Computed values

titanium silicide (Ti3Si) (space group Fm-3m, No. 225) by HISS -> cell volume per atom 15.3 A^3/atom
Ni2PtMn (space group Pmmm) by DFT-r2SCAN (remark: doubtful) -> cell volume per atom 12.7 A^3/atom
Ge2 H2 S3 (space group R-3, No. 148), external pressure of 1.5 GPa by HSE06+D3 -> cell volume per atom 19.3 A^3/atom
CuAu-type PtNi by SCAN (remark: doubtful) -> cell volume per atom 12.8 A^3/atom
Ag2 Bi1 K3 Na1 Sb1 (space group P1, No. 1) by DFT-PBEsol -> cell volume per atom 32.0 A^3/atom
YSc4N5 (space group R-3m), +1% uniaxial strain along [1-100] by DFT-r2SCAN -> cell volume per atom 12.2 A^3/atom
Ag3TlZrS4 (space group P-43m), +0.5% biaxial strain in the (001) plane by DFT-r2SCAN -> cell volume per atom 27.5 A^3/atom
palladium silver copper oxide (PdAgCuO4) (space group Imma, No. 74), -1% isotropic strain within the (001) plane by DFT-PBEsol -> cell volume per atom 11.6 A^3/atom
molybdenum cobalt nickel silicide (MoCoNi2Si5) (space group Imm2, No. 44), +1% isotropic strain within the (100) plane by DFT-PBEsol -> cell volume per atom 13.4 A^3/atom
MoRu8 (space group I4/mmm) by DFT-PBEsol -> cell volume per atom 13.6 A^3/atom
Al1 Ga7 S3 Se5 (space group P3m1, No. 156) by r²SCAN+D3(BJ) -> cell volume per atom 23.4 A^3/atom
intermetallic Zr5Ti3Co2Ag6 (space group I4mm, No. 107), external pressure of 10 GPa by DFT-PBEsol -> cell volume per atom 16.0 A^3/atom